Calculated properties

crystal; space group; system; method; remark; electron effective mass [m_0]; expt.
Pb3SO6; No. 63; -; LAK; -; 0.72; -
Mg2CdCaSe4; No. 8; ε_biax = +1% in the (001) plane; GLLB-SC; -; 0.24; -
Be2LuN2Cl; No. 187; -; RPBE; -; 0.92; -
γ-Si3N4; No. 227; P = 16 GPa; GFN1-xTB (tight binding); -; 1.10; Si3N4 (amorphous): electron mass 0.5 m_e (film, approximate value)
SrCaSn2O6; Fm-3m; at 5 GPa; PBEsol; -; 0.23; -
Co2SnWO7; No. 8; -; PBE; doubtful: the gap is so narrow that the bands may be inverted; 1.55; -
Ga4B3P7; No. 8; under uniaxial strain of +1.5% in the [001] direction; PBEsol; -; 0.32; -
SrLa2TiO6; No. 155; -; BLYP; -; 1.17; -
Na2HgO2; No. 139; (001) in-plane biaxial strain of +2.4%, no out-of-plane cell relaxation; GLLB-SC; -; 0.77; -
SnGe2Si3N8; C2; -; PBEsol; -; 0.31; -
YBiIn2O6; P-3m1; +3% biaxial strain in the (0001) plane; PBEsol; -; 0.55; -
Ba3ZrSn2O9; No. 123; ε_biax = +2.4% in the (001) plane; PBEsol; -; 0.22; -
Mg3GaAlO6; No. 160; under uniaxial strain of +1.5% in the [0001] direction; r2SCAN; -; 0.36; -
BaSrF2Cl2; No. 74; uniaxially strained by +1% along [010], zero transverse strain; r²SCAN+D4; -; 0.58; -
ZnAl2SiO6; No. 164; -; optB88-vdW; -; 0.45; -
LiAg3Cl4; No. 215; -; PBEsol+U; -; 0.35; -
cubic perovskite CsSnBr3; -; under uniaxial strain of +1% in the [110] direction; PBE; -; 0.14; -
SrCaZrTiO6; P-42c; -1% uniaxial strain along [001]; LDA; doubtful; 1.02; -
Ag2TaNbO6; No. 146; -; optB88-vdW; -; 0.89; -
Sc4InN5; R-3m; -0.5% uniaxial strain along [11-20]; LDA; doubtful: the gap is so narrow that the bands may be inverted; 0.35; -
Li2CdSnS4; Pmn21; +2.4% biaxial strain in the (001) plane; PBEsol; -; 0.25; -
Sc2BN3; No. 186; -; r2SCAN; -; 0.35; -
BaCaF4; P4/mmm; -; PBE; -; 0.61; -
GaAlN2; No. 156; ε_biax = +4.5% in the (0001) plane; GLLB-SC; -; 0.24; -